Relaxed structures from a DFT study of Al(CH3CH(CH2)CH3)3F adsorbed on Al/Ru-terminated RuAl(110)

They can include metastable forms and reference structures, such as a clean host or a free molecule. Learned potentials proposed many of the starting structures, and made any amorphous part.

A slab (Al57C12FH27Ru56), relaxed in rev-vdW-DF2 with the first 56 atoms held:
153
Lattice="14.6617 0 0 -4.8872 12.0953 0 0 0 25" pbc="T T F"
Al 3.665 0 6
Al 10.996 0 6
Ru 1.222 0.864 6
Ru 8.553 0.864 6
Al 6.109 1.728 6
Al 13.44 1.728 6
Ru 3.665 2.592 6
Ru 10.996 2.592 6
Al 1.222 3.456 6
Al 8.553 3.456 6
Ru -1.222 4.32 6
Ru 6.109 4.32 6
Al 3.665 5.184 6
Al 10.996 5.184 6
Ru 1.222 6.048 6
Ru 8.553 6.048 6
Al -1.222 6.912 6
Al 6.109 6.912 6
Ru 3.665 7.776 6
Ru 10.996 7.776 6
Al 1.222 8.639 6
Al 8.553 8.639 6
Ru -1.222 9.503 6
Ru 6.109 9.503 6
Al -3.665 10.367 6
Al 3.665 10.367 6
Ru 1.222 11.231 6
Ru 8.553 11.231 6
Al 0 0 8.116
Al 7.331 0 8.116
Ru 4.887 0.864 8.116
Ru 12.218 0.864 8.116
Al 2.444 1.728 8.116
Al 9.774 1.728 8.116
Ru 0 2.592 8.116
Ru 7.331 2.592 8.116
Al 4.887 3.456 8.116
Al 12.218 3.456 8.116
Ru 2.444 4.32 8.116
Ru 9.774 4.32 8.116
Al 0 5.184 8.116
Al 7.331 5.184 8.116
Ru -2.444 6.048 8.116
Ru 4.887 6.048 8.116
Al 2.444 6.912 8.116
Al 9.774 6.912 8.116
Ru 0 7.776 8.116
Ru 7.331 7.776 8.116
Al -2.444 8.639 8.116
Al 4.887 8.639 8.116
Ru 2.444 9.503 8.116
Ru 9.774 9.503 8.116
Al 0 10.367 8.116
Al 7.331 10.367 8.116
Ru -2.444 11.231 8.116
Ru 4.887 11.231 8.116
Al 10.998 0 10.215
Ru 1.232 0.878 10.237
Ru 8.554 0.861 10.21
Al 6.115 1.741 10.201
Al 13.439 1.72 10.226
Ru 3.652 2.582 10.25
Ru 10.995 2.584 10.207
Al 1.224 3.458 10.239
Al 8.554 3.454 10.205
Ru -1.215 4.308 10.208
Ru 6.113 4.328 10.206
Al 3.668 5.18 10.2
Al 10.999 5.18 10.205
Ru 1.228 6.05 10.207
Ru 8.553 6.045 10.211
Al -1.224 6.904 10.2
Al 6.115 6.917 10.207
Ru 3.672 7.776 10.209
Ru 10.991 7.774 10.207
Al 1.225 8.645 10.208
Al 8.548 8.635 10.207
Ru -1.221 9.501 10.206
Ru 6.105 9.506 10.212
Al -3.664 10.371 10.21
Al 3.66 10.366 10.203
Ru 1.22 11.242 10.21
Ru 8.546 11.226 10.209
Al -1.234 12.088 10.207
Al 7.348 0.011 12.345
Ru 4.917 0.833 12.266
Ru 12.205 0.846 12.333
Al 9.777 1.722 12.334
Ru -0.051 2.608 12.35
Ru 7.344 2.601 12.306
Al 4.912 3.453 12.307
Al 12.185 3.46 12.311
Ru 9.761 4.319 12.302
Ru 2.468 4.384 12.314
Al -0.001 5.192 12.319
Al 7.326 5.193 12.343
Ru 12.216 6.044 12.3
Ru 4.889 6.053 12.291
Al 9.775 6.904 12.34
Al 2.438 6.955 12.326
Ru -0.01 7.768 12.295
Ru 7.333 7.778 12.309
Al -2.451 8.623 12.313
Al 4.89 8.635 12.346
Ru 2.451 9.519 12.309
Ru 9.761 9.492 12.295
Al 0.013 10.342 12.328
Al 7.326 10.363 12.343
Ru -2.425 11.201 12.325
Ru 4.877 11.216 12.298
Al -4.879 12.079 12.287
Al 2.428 1.743 12.469
H -0.077 1.832 14.121
F 2.613 1.768 14.329
H -2.435 11.114 14.39
H 12.309 1.016 14.46
H 2.608 4.332 14.632
H 0.318 3.573 14.725
C -0.067 2.576 15
H 12.593 3.418 15.078
H 4.632 2.792 15.285
H 3.389 5.774 15.342
H -1.993 8.796 15.259
H 10.926 9.191 15.316
C 12.443 1.336 15.533
C -2.434 10.931 15.53
C 13.197 2.658 15.62
C 2.764 4.902 15.589
H -0.276 10.586 15.588
C -2.748 9.45 15.732
H 4.15 0.201 15.78
H 5.432 4.299 15.795
H -4.497 11.511 15.759
Al 1.571 1.716 15.857
H 1.775 5.265 15.911
H 12.987 0.516 16.03
H 11.432 1.407 15.96
C -1.028 11.263 16.024
C 4.775 3.481 16.135
C -3.511 11.84 16.14
C 3.435 4.015 16.645
H -2.765 9.219 16.811
H 5.306 2.925 16.924
C 13.288 3.126 17.078
H -0.985 11.15 17.121
C 2.518 2.888 17.164
H -0.824 4.077 17.154
H -3.536 11.631 17.229
H 12.285 3.276 17.506
H 3.666 4.693 17.493
H -0.847 2.382 17.7
H 1.723 3.341 17.787
H 3.099 2.254 17.86

A slab (Al57C12FH27Ru56), relaxed in rev-vdW-DF2 with the first 56 atoms held:
153
Lattice="14.6617 0 0 -4.8872 12.0953 0 0 0 25" pbc="T T F"
Al 3.665 0 6
Al 10.996 0 6
Ru 1.222 0.864 6
Ru 8.553 0.864 6
Al 6.109 1.728 6
Al 13.44 1.728 6
Ru 3.665 2.592 6
Ru 10.996 2.592 6
Al 1.222 3.456 6
Al 8.553 3.456 6
Ru -1.222 4.32 6
Ru 6.109 4.32 6
Al 3.665 5.184 6
Al 10.996 5.184 6
Ru 1.222 6.048 6
Ru 8.553 6.048 6
Al -1.222 6.912 6
Al 6.109 6.912 6
Ru 3.665 7.776 6
Ru 10.996 7.776 6
Al 1.222 8.639 6
Al 8.553 8.639 6
Ru -1.222 9.503 6
Ru 6.109 9.503 6
Al -3.665 10.367 6
Al 3.665 10.367 6
Ru 1.222 11.231 6
Ru 8.553 11.231 6
Al 0 0 8.116
Al 7.331 0 8.116
Ru 4.887 0.864 8.116
Ru 12.218 0.864 8.116
Al 2.444 1.728 8.116
Al 9.774 1.728 8.116
Ru 0 2.592 8.116
Ru 7.331 2.592 8.116
Al 4.887 3.456 8.116
Al 12.218 3.456 8.116
Ru 2.444 4.32 8.116
Ru 9.774 4.32 8.116
Al 0 5.184 8.116
Al 7.331 5.184 8.116
Ru -2.444 6.048 8.116
Ru 4.887 6.048 8.116
Al 2.444 6.912 8.116
Al 9.774 6.912 8.116
Ru 0 7.776 8.116
Ru 7.331 7.776 8.116
Al -2.444 8.639 8.116
Al 4.887 8.639 8.116
Ru 2.444 9.503 8.116
Ru 9.774 9.503 8.116
Al 0 10.367 8.116
Al 7.331 10.367 8.116
Ru -2.444 11.231 8.116
Ru 4.887 11.231 8.116
Al 3.668 0.003 10.201
Al 11.007 0.001 10.215
Ru 1.214 0.85 10.248
Ru 8.556 0.857 10.206
Al 6.117 1.732 10.209
Al 13.435 1.72 10.213
Ru 3.674 2.594 10.207
Ru 10.996 2.591 10.209
Al 1.229 3.453 10.206
Al 8.549 3.451 10.2
Ru -1.214 4.317 10.21
Ru 6.106 4.32 10.213
Al 3.662 5.182 10.203
Al 11 5.187 10.206
Ru 1.221 6.049 10.211
Ru 8.545 6.045 10.209
Al -1.228 6.913 10.201
Al 6.106 6.906 10.218
Ru 3.664 7.77 10.213
Ru 10.989 7.786 10.213
Al 1.224 8.641 10.207
Al 8.549 8.638 10.22
Ru -1.22 9.508 10.208
Ru 6.102 9.491 10.197
Al 3.662 10.361 10.2
Ru 1.226 11.238 10.204
Ru 8.576 11.237 10.234
Al -3.663 10.363 10.253
Al 7.284 10.395 12.243
Al 7.323 0.011 12.336
Ru 4.893 0.873 12.296
Ru 12.22 0.888 12.34
Al 9.765 1.71 12.319
Al 2.443 1.755 12.303
Ru -0.023 2.626 12.287
Ru 7.341 2.603 12.309
Al 4.895 3.454 12.343
Al 12.195 3.487 12.32
Ru 2.452 4.329 12.304
Ru 9.754 4.301 12.294
Al 0.009 5.199 12.342
Al 7.312 5.192 12.346
Ru 4.857 6.034 12.303
Ru -2.433 6.059 12.304
Al 2.426 6.923 12.347
Al 9.784 6.864 12.303
Ru -0.013 7.777 12.298
Ru 7.33 7.766 12.328
Al 4.901 8.619 12.339
Al -2.455 8.651 12.328
Ru 2.468 9.502 12.305
Al 0.053 10.352 12.309
Ru -2.35 11.228 12.325
Ru 4.855 11.213 12.29
Ru 9.728 9.447 12.357
Al -4.844 12.079 12.472
H 8.834 10.135 14.042
F 0.26 0.085 14.347
H 7.726 7.984 14.312
H -2.041 11.227 14.445
H 12.415 0.716 14.454
H 10.16 8.977 14.661
C 9.202 9.486 14.905
H 4.024 1.233 15.098
H 11.222 1.904 15.126
H -0.323 2.261 15.115
H 0.377 11.166 15.161
C 8.116 8.486 15.278
H 6.504 9.96 15.301
C 11.854 1.043 15.386
H 2.3 1.333 15.547
H -0.468 9.634 15.519
H 9.495 6.826 15.607
C -1.77 11.392 15.553
H 11.2 0.203 15.663
C 3.245 0.805 15.754
H 13.208 3.447 15.805
C -0.422 10.706 15.769
C 6.893 9.135 15.92
Al 9.898 11.154 15.88
C -0.879 2.534 16.031
H 6.082 8.402 16.049
C 8.672 7.345 16.125
H 7.892 6.604 16.357
H -2.752 9.686 16.442
C -2.878 10.786 16.42
C 12.857 1.401 16.486
H 3.531 1.019 16.798
H -0.14 2.784 16.808
H -0.13 10.793 16.829
H 7.151 9.545 16.909
C 13.608 0.175 17.047
H 9.065 7.739 17.077
H 12.237 1.82 17.306
H -2.708 11.121 17.462
H 7.982 11.61 17.539
H 14.261 0.527 17.87

A slab (Al57C12FH27Ru56), relaxed in rev-vdW-DF2 with the first 56 atoms held:
153
Lattice="14.6617 0 0 -4.8872 12.0953 0 0 0 25" pbc="T T F"
Al 3.665 0 6
Al 10.996 0 6
Ru 1.222 0.864 6
Ru 8.553 0.864 6
Al 6.109 1.728 6
Al 13.44 1.728 6
Ru 3.665 2.592 6
Ru 10.996 2.592 6
Al 1.222 3.456 6
Al 8.553 3.456 6
Ru -1.222 4.32 6
Ru 6.109 4.32 6
Al 3.665 5.184 6
Al 10.996 5.184 6
Ru 1.222 6.048 6
Ru 8.553 6.048 6
Al -1.222 6.912 6
Al 6.109 6.912 6
Ru 3.665 7.776 6
Ru 10.996 7.776 6
Al 1.222 8.639 6
Al 8.553 8.639 6
Ru -1.222 9.503 6
Ru 6.109 9.503 6
Al -3.665 10.367 6
Al 3.665 10.367 6
Ru 1.222 11.231 6
Ru 8.553 11.231 6
Al 0 0 8.116
Al 7.331 0 8.116
Ru 4.887 0.864 8.116
Ru 12.218 0.864 8.116
Al 2.444 1.728 8.116
Al 9.774 1.728 8.116
Ru 0 2.592 8.116
Ru 7.331 2.592 8.116
Al 4.887 3.456 8.116
Al 12.218 3.456 8.116
Ru 2.444 4.32 8.116
Ru 9.774 4.32 8.116
Al 0 5.184 8.116
Al 7.331 5.184 8.116
Ru -2.444 6.048 8.116
Ru 4.887 6.048 8.116
Al 2.444 6.912 8.116
Al 9.774 6.912 8.116
Ru 0 7.776 8.116
Ru 7.331 7.776 8.116
Al -2.444 8.639 8.116
Al 4.887 8.639 8.116
Ru 2.444 9.503 8.116
Ru 9.774 9.503 8.116
Al 0 10.367 8.116
Al 7.331 10.367 8.116
Ru -2.444 11.231 8.116
Ru 4.887 11.231 8.116
Al 3.673 0.007 10.224
Ru 1.227 0.856 10.209
Ru 8.553 0.869 10.21
Al 6.105 1.728 10.227
Al 13.443 1.724 10.2
Ru 3.672 2.596 10.208
Ru 10.996 2.59 10.211
Al 1.219 3.454 10.206
Al 8.555 3.457 10.201
Ru -1.227 4.322 10.213
Ru 6.111 4.321 10.209
Al 3.667 5.187 10.197
Al 10.989 5.184 10.203
Ru 8.541 6.045 10.205
Ru 1.223 6.05 10.21
Al -1.217 6.92 10.198
Al 6.107 6.913 10.222
Ru 3.664 7.777 10.208
Ru 11.003 7.787 10.237
Al 1.218 8.645 10.211
Al 8.544 8.631 10.214
Ru -1.237 9.505 10.23
Ru 6.105 9.498 10.208
Al 3.665 10.371 10.199
Ru 1.224 11.243 10.206
Ru 8.555 11.222 10.21
Al 6.109 12.092 10.21
Al -3.666 10.372 10.253
Al 7.317 0.027 12.337
Ru 12.233 0.863 12.301
Al 9.791 1.71 12.344
Al 2.431 1.768 12.303
Ru -0.015 2.579 12.299
Ru 7.364 2.614 12.301
Al 4.91 3.443 12.333
Al 12.205 3.438 12.342
Ru 2.468 4.336 12.294
Ru 9.767 4.309 12.3
Al 0.039 5.146 12.334
Al 7.321 5.195 12.339
Ru -2.393 6.003 12.271
Ru 4.866 6.026 12.303
Al 2.452 6.936 12.335
Al 9.778 6.883 12.278
Ru 0.009 7.737 12.304
Ru 7.332 7.772 12.342
Al 4.894 8.623 12.332
Ru 2.468 9.525 12.296
Ru 9.689 9.504 12.329
Al 0.027 10.348 12.283
Al 7.278 10.387 12.318
Ru 4.857 11.227 12.303
Al -4.873 12.084 12.332
Ru 4.881 0.866 12.352
Al -2.481 8.672 12.399
Ru -2.414 11.286 12.355
F -2.532 8.277 14.23
H -2.777 11.274 14.283
H 4.349 1.149 14.386
H 7.441 7.944 14.448
H 9.687 9.189 14.355
H -1.123 10.472 14.638
H -0.204 8.015 14.765
H 9.549 6.552 15.018
C -2.02 10.94 15.086
H 1.848 1.498 15.197
H -1.929 6.175 15.292
H 5.403 0.046 15.364
C 4.551 0.738 15.42
C 7.387 8.3 15.52
H 6.948 9.307 15.506
C 9.73 9.329 15.5
H 1.103 7.26 15.708
Al -2.936 9.265 15.737
H 9.315 10.34 15.661
C 0.223 7.917 15.792
C 3.289 0.041 15.938
H 4.842 1.608 16.029
H -0.568 5.299 16.028
H 6.698 7.609 16.03
C 9.373 6.864 16.064
C 8.796 8.28 16.116
H 0.574 8.917 16.095
C 2.143 1.029 16.152
C -1.375 6.021 16.236
H 8.681 6.129 16.506
H 1.251 0.525 16.558
H 10.333 6.793 16.594
H 2.427 1.835 16.844
C -0.807 7.339 16.773
H -1.318 11.724 16.931
H -2.065 5.556 16.958
C -1.91 8.346 17.182
H 8.687 8.56 17.184
H -0.236 7.083 17.689
H -1.432 9.155 17.771
H -2.593 7.846 17.894

A slab (Al57C12FH27Ru56), relaxed in rev-vdW-DF2 with the first 56 atoms held:
153
Lattice="14.6617 0 0 -4.8872 12.0953 0 0 0 25" pbc="T T F"
Al 3.665 0 6
Al 10.996 0 6
Ru 1.222 0.864 6
Ru 8.553 0.864 6
Al 6.109 1.728 6
Al 13.44 1.728 6
Ru 3.665 2.592 6
Ru 10.996 2.592 6
Al 1.222 3.456 6
Al 8.553 3.456 6
Ru -1.222 4.32 6
Ru 6.109 4.32 6
Al 3.665 5.184 6
Al 10.996 5.184 6
Ru 1.222 6.048 6
Ru 8.553 6.048 6
Al -1.222 6.912 6
Al 6.109 6.912 6
Ru 3.665 7.776 6
Ru 10.996 7.776 6
Al 1.222 8.639 6
Al 8.553 8.639 6
Ru -1.222 9.503 6
Ru 6.109 9.503 6
Al -3.665 10.367 6
Al 3.665 10.367 6
Ru 1.222 11.231 6
Ru 8.553 11.231 6
Al 0 0 8.116
Al 7.331 0 8.116
Ru 4.887 0.864 8.116
Ru 12.218 0.864 8.116
Al 2.444 1.728 8.116
Al 9.774 1.728 8.116
Ru 0 2.592 8.116
Ru 7.331 2.592 8.116
Al 4.887 3.456 8.116
Al 12.218 3.456 8.116
Ru 2.444 4.32 8.116
Ru 9.774 4.32 8.116
Al 0 5.184 8.116
Al 7.331 5.184 8.116
Ru -2.444 6.048 8.116
Ru 4.887 6.048 8.116
Al 2.444 6.912 8.116
Al 9.774 6.912 8.116
Ru 0 7.776 8.116
Ru 7.331 7.776 8.116
Al -2.444 8.639 8.116
Al 4.887 8.639 8.116
Ru 2.444 9.503 8.116
Ru 9.774 9.503 8.116
Al 0 10.367 8.116
Al 7.331 10.367 8.116
Ru -2.444 11.231 8.116
Ru 4.887 11.231 8.116
Al 11.001 0.004 10.21
Ru 1.221 0.87 10.206
Ru 8.562 0.874 10.248
Al 6.108 1.725 10.202
Al 13.432 1.727 10.213
Ru 3.661 2.585 10.204
Ru 10.977 2.581 10.236
Al 1.225 3.461 10.203
Al 8.543 3.453 10.239
Ru -1.214 4.328 10.201
Ru 6.107 4.317 10.21
Al 3.662 5.181 10.207
Al 11.009 5.191 10.209
Ru 8.561 6.036 10.215
Ru 1.222 6.052 10.214
Al -1.22 6.916 10.218
Al 6.115 6.91 10.202
Ru 3.666 7.773 10.211
Ru 11.002 7.78 10.209
Al 1.226 8.641 10.204
Al 8.549 8.635 10.206
Ru -1.217 9.503 10.213
Ru 6.103 9.504 10.21
Al -3.66 10.373 10.2
Al 3.66 10.368 10.207
Ru 1.215 11.229 10.208
Ru 8.554 11.232 10.208
Al -1.229 12.091 10.207
Al 0.013 0.019 12.32
Ru 12.22 0.835 12.328
Ru 4.877 0.855 12.294
Al 2.444 1.723 12.338
Ru 0.017 2.613 12.292
Ru 7.243 2.596 12.327
Al 12.241 3.443 12.263
Al 4.836 3.467 12.312
Ru 2.42 4.323 12.307
Ru 9.799 4.384 12.309
Al -0.015 5.201 12.345
Al 7.341 5.172 12.343
Ru 4.898 6.045 12.299
Ru -2.441 6.067 12.328
Al 2.459 6.903 12.348
Al 9.77 6.958 12.316
Ru 0.027 7.788 12.303
Ru 7.323 7.763 12.305
Al -2.425 8.639 12.344
Al 4.882 8.623 12.341
Ru 2.438 9.496 12.305
Ru 9.795 9.523 12.293
Al 7.355 10.333 12.318
Al -0.004 10.369 12.344
Ru -2.449 11.226 12.31
Ru 4.913 11.2 12.287
Al 2.442 12.073 12.311
Al 9.733 1.752 12.47
H 9.894 4.271 14.247
F 9.567 1.616 14.343
H 7.004 2.643 14.435
H 11.515 3.316 14.421
H 11.966 5.795 14.376
H 12.065 0.914 14.489
C 10.81 4.023 14.902
H 5.25 11.48 15.068
H 4.612 2.816 15.21
H 8.415 11.913 15.203
H 5.8 0.621 15.284
C 11.541 5.282 15.318
H 9.749 6.53 15.349
C 12.602 0.631 15.444
H 5.501 4.347 15.452
C 6.763 2.563 15.558
H 7.538 0.512 15.66
H 13.186 1.513 15.75
H -1.227 4.252 15.659
H 6.41 10.282 15.692
C 5.437 3.292 15.768
C 6.616 1.076 15.872
Al 9.754 2.591 15.903
C 10.623 6.303 15.981
C 5.809 11.162 15.971
H 7.874 4.311 16.175
C -1.904 4.949 16.18
H 11.154 7.247 16.179
C 7.913 3.216 16.335
H -1.335 5.858 16.425
C 11.584 0.196 16.504
H 5.07 10.843 16.723
H 5.173 3.277 16.838
H 6.376 0.943 16.941
H 10.251 5.908 16.94
C 10.783 1.373 17.097
H 12.44 4.475 17.123
H 7.303 11.847 17.32
H 7.709 3.071 17.415
H 11.481 2.008 17.678
H 10.077 0.97 17.848
